{"compound": "T2-MgAl₂C₂", "method": "r²SCAN+rVV10", "phonon thermal conductivity κ_ph in the direction where it is highest, from the Boltzmann equation with r2SCAN at 300 K [W/mK]": 22.70}
{"compound": "Mg₂SnGeN₄", "space_group": "Pc, no. 7", "system": "temperature: 300", "method": "r2SCAN", "phonon thermal conductivity κ_ph in the direction where it is highest, from the Boltzmann equation with r2SCAN at 300 K [W/mK]": 48.03, "r2SCAN-BTE orientationally averaged lattice thermal conductivity at 300 K in the isotopically pure limit [W/mK]": 48.57, "four-phonon contribution to the total scattering rate of heat-carrying phonons at 300 K (BTE, r2SCAN) [%]": 2.0, "cutoff MFP giving half of the total lattice thermal conductivity at 300 K by the BTE with the r2SCAN meta-GGA [nm]": 402.2, "κ_lat along the a axis at 300 K from the phonon Boltzmann equation in r2SCAN [W/mK]": 42.00, "phonon thermal conductivity along b at 300 K from r²SCAN Boltzmann transport calculations [W/mK]": 45.18}
{"compound": "CaCd₃Se₄", "space_group": "I4̄2m, no. 121", "method": "r²SCAN+rVV10", "phonon thermal conductivity κ_ph in the direction where it is highest, from the Boltzmann equation with r2SCAN at 300 K [W/mK]": 1.97}
{"compound": "K₃BiAs₆Se₁₂", "space_group": "P3̄, no. 147", "method": "r²SCAN+rVV10", "phonon thermal conductivity κ_ph in the direction where it is highest, from the Boltzmann equation with r2SCAN at 300 K [W/mK]": 0.60}
{"compound": "CdGaSbTe", "space_group": "R3m", "system": "temperature: 300, grain: 50", "method": "r²SCAN+rVV10", "phonon thermal conductivity κ_ph in the direction where it is highest, from the Boltzmann equation with r2SCAN at 300 K [W/mK]": 7.35, "r2SCAN-BTE orientationally averaged lattice thermal conductivity at 300 K in the isotopically pure limit [W/mK]": 6.96, "four-phonon contribution to the total scattering rate of heat-carrying phonons at 300 K (BTE, r2SCAN) [%]": 21.6, "cutoff MFP giving half of the total lattice thermal conductivity at 300 K by the BTE with the r2SCAN meta-GGA [nm]": 52.5, "κ_lat along the a axis at 300 K from the phonon Boltzmann equation in r2SCAN [W/mK]": 7.35, "phonon thermal conductivity along b at 300 K from r²SCAN Boltzmann transport calculations [W/mK]": 7.35}
{"compound": "CdZn₄Te₅", "space_group": "P3m1, no. 156", "method": "r²SCAN+rVV10", "phonon thermal conductivity κ_ph in the direction where it is highest, from the Boltzmann equation with r2SCAN at 300 K [W/mK]": 6.91}
{"compound": "rhombohedral Al₄C₃", "space_group": "R3̄m, no. 166", "method": "r2SCAN", "phonon thermal conductivity κ_ph in the direction where it is highest, from the Boltzmann equation with r2SCAN at 300 K [W/mK]": 28.53, "ratio of polycrystalline to single-crystal lattice thermal conductivity for 50 nm grains at 300 K in r2SCAN [%]": 47.8}
{"compound": "HgZn3Te4", "space_group": "I-42m", "system": "temperature: 300", "method": "r²SCAN+rVV10", "phonon thermal conductivity κ_ph in the direction where it is highest, from the Boltzmann equation with r2SCAN at 300 K [W/mK]": 2.97, "r2SCAN-BTE orientationally averaged lattice thermal conductivity at 300 K in the isotopically pure limit [W/mK]": 2.87, "four-phonon contribution to the total scattering rate of heat-carrying phonons at 300 K (BTE, r2SCAN) [%]": 22.8, "cutoff MFP giving half of the total lattice thermal conductivity at 300 K by the BTE with the r2SCAN meta-GGA [nm]": 61.2, "κ_lat along the a axis at 300 K from the phonon Boltzmann equation in r2SCAN [W/mK]": 2.97, "phonon thermal conductivity along b at 300 K from r²SCAN Boltzmann transport calculations [W/mK]": 2.97}
{"compound": "K3TaO4", "space_group": "Fmm2", "method": "r2SCAN", "phonon thermal conductivity κ_ph in the direction where it is highest, from the Boltzmann equation with r2SCAN at 300 K [W/mK]": 1.58}
{"compound": "Rb₂SnP₂", "space_group": "Ibam, no. 72", "method": "r²SCAN+rVV10", "phonon thermal conductivity κ_ph in the direction where it is highest, from the Boltzmann equation with r2SCAN at 300 K [W/mK]": 1.67}
{"compound": "defect chalcopyrite CdGa₂S₄", "system": "temperature: 300", "method": "r2SCAN", "phonon thermal conductivity κ_ph in the direction where it is highest, from the Boltzmann equation with r2SCAN at 300 K [W/mK]": 7.79, "r2SCAN-BTE orientationally averaged lattice thermal conductivity at 300 K in the isotopically pure limit [W/mK]": 7.78, "four-phonon contribution to the total scattering rate of heat-carrying phonons at 300 K (BTE, r2SCAN) [%]": 11.0, "cutoff MFP giving half of the total lattice thermal conductivity at 300 K by the BTE with the r2SCAN meta-GGA [nm]": 132.1, "κ_lat along the a axis at 300 K from the phonon Boltzmann equation in r2SCAN [W/mK]": 7.47, "phonon thermal conductivity along b at 300 K from r²SCAN Boltzmann transport calculations [W/mK]": 7.47}
{"compound": "AlSiTe", "space_group": "R3̄m, no. 166", "method": "r²SCAN+rVV10", "phonon thermal conductivity κ_ph in the direction where it is highest, from the Boltzmann equation with r2SCAN at 300 K [W/mK]": 31.46, "κ_L enhancement of the isotopically pure crystal over natural abundance at 300 K in r2SCAN with van der Waals interactions [%]": 12.02}
{"compound": "ZnGeAsP", "space_group": "Cc", "system": "temperature: 300", "method": "r2SCAN", "phonon thermal conductivity κ_ph in the direction where it is highest, from the Boltzmann equation with r2SCAN at 300 K [W/mK]": 24.00, "r2SCAN-BTE orientationally averaged lattice thermal conductivity at 300 K in the isotopically pure limit [W/mK]": 23.51, "four-phonon contribution to the total scattering rate of heat-carrying phonons at 300 K (BTE, r2SCAN) [%]": 7.6, "cutoff MFP giving half of the total lattice thermal conductivity at 300 K by the BTE with the r2SCAN meta-GGA [nm]": 261.0, "κ_lat along the a axis at 300 K from the phonon Boltzmann equation in r2SCAN [W/mK]": 22.74, "phonon thermal conductivity along b at 300 K from r²SCAN Boltzmann transport calculations [W/mK]": 21.27}
{"compound": "ScAsS", "space_group": "Pnma, no. 62", "system": "temperature: 300", "method": "r²SCAN+rVV10", "remark": "without scattering by electrons", "phonon thermal conductivity κ_ph in the direction where it is highest, from the Boltzmann equation with r2SCAN at 300 K [W/mK]": 13.35, "r2SCAN-BTE orientationally averaged lattice thermal conductivity at 300 K in the isotopically pure limit [W/mK]": 9.87, "κ_lat along the a axis at 300 K from the phonon Boltzmann equation in r2SCAN [W/mK]": 3.49, "phonon thermal conductivity along b at 300 K from r²SCAN Boltzmann transport calculations [W/mK]": 13.35, "phonon thermal conductivity along the c axis at 300 K from r2SCAN Boltzmann transport calculations [W/mK]": 12.66}
{"compound": "ZnSe₂", "space_group": "P4̄2₁m, no. 113", "system": "temperature: 300", "method": "r²SCAN+rVV10", "phonon thermal conductivity κ_ph in the direction where it is highest, from the Boltzmann equation with r2SCAN at 300 K [W/mK]": 4.85, "r2SCAN-BTE orientationally averaged lattice thermal conductivity at 300 K in the isotopically pure limit [W/mK]": 3.83, "four-phonon contribution to the total scattering rate of heat-carrying phonons at 300 K (BTE, r2SCAN) [%]": 11.8, "cutoff MFP giving half of the total lattice thermal conductivity at 300 K by the BTE with the r2SCAN meta-GGA [nm]": 58.2, "κ_lat along the a axis at 300 K from the phonon Boltzmann equation in r2SCAN [W/mK]": 4.85, "phonon thermal conductivity along b at 300 K from r²SCAN Boltzmann transport calculations [W/mK]": 4.85}
{"compound": "KCuTe", "space_group": "P6₃/mmc, no. 194", "method": "r²SCAN+rVV10", "phonon thermal conductivity κ_ph in the direction where it is highest, from the Boltzmann equation with r2SCAN at 300 K [W/mK]": 3.98}
{"compound": "LuTiSbO6", "space_group": "P312", "method": "r2SCAN", "phonon thermal conductivity κ_ph in the direction where it is highest, from the Boltzmann equation with r2SCAN at 300 K [W/mK]": 9.10}
{"compound": "Ca₂BN", "space_group": "Pnma, no. 62", "system": "temperature: 300, grain: 20", "method": "r²SCAN+rVV10", "remark": "without scattering by electrons; metallic, and in good metals electrons carry most of the heat; the lattice part leaves out scattering by electrons, so may be too high", "phonon thermal conductivity κ_ph in the direction where it is highest, from the Boltzmann equation with r2SCAN at 300 K [W/mK]": 5.55, "r2SCAN-BTE orientationally averaged lattice thermal conductivity at 300 K in the isotopically pure limit [W/mK]": 3.28, "κ_lat along the a axis at 300 K from the phonon Boltzmann equation in r2SCAN [W/mK]": 2.61, "phonon thermal conductivity along b at 300 K from r²SCAN Boltzmann transport calculations [W/mK]": 5.55, "phonon thermal conductivity along the c axis at 300 K from r2SCAN Boltzmann transport calculations [W/mK]": 1.54}
{"compound": "AgP2", "space_group": "P21/c", "method": "r2SCAN", "phonon thermal conductivity κ_ph in the direction where it is highest, from the Boltzmann equation with r2SCAN at 300 K [W/mK]": 1.58}
{"compound": "MgAl₂O₄", "space_group": "P2₁/m, no. 11", "method": "r2SCAN", "phonon thermal conductivity κ_ph in the direction where it is highest, from the Boltzmann equation with r2SCAN at 300 K [W/mK]": 11.12}
{"compound": "Cu2Al2TeS3", "space_group": "C2", "method": "r2SCAN", "phonon thermal conductivity κ_ph in the direction where it is highest, from the Boltzmann equation with r2SCAN at 300 K [W/mK]": 6.33}
{"compound": "Sm₂(CN₂)₃", "space_group": "R3̄c, no. 167", "method": "r2SCAN", "phonon thermal conductivity κ_ph in the direction where it is highest, from the Boltzmann equation with r2SCAN at 300 K [W/mK]": 2.75}
{"compound": "TlDy₃Te₂", "space_group": "C2/m, no. 12", "system": "temperature: 300", "method": "r2SCAN", "remark": "without scattering by electrons; metallic, and in good metals electrons carry most of the heat; the lattice part leaves out scattering by electrons, so may be too high", "phonon thermal conductivity κ_ph in the direction where it is highest, from the Boltzmann equation with r2SCAN at 300 K [W/mK]": 8.15, "r2SCAN-BTE orientationally averaged lattice thermal conductivity at 300 K in the isotopically pure limit [W/mK]": 6.80, "κ_lat along the a axis at 300 K from the phonon Boltzmann equation in r2SCAN [W/mK]": 7.63, "phonon thermal conductivity along b at 300 K from r²SCAN Boltzmann transport calculations [W/mK]": 5.73, "phonon thermal conductivity along the c axis at 300 K from r2SCAN Boltzmann transport calculations [W/mK]": 7.40}
{"compound": "Ti₃GeO₈", "space_group": "P4̄3m, no. 215", "method": "r2SCAN", "phonon thermal conductivity κ_ph in the direction where it is highest, from the Boltzmann equation with r2SCAN at 300 K [W/mK]": 3.35}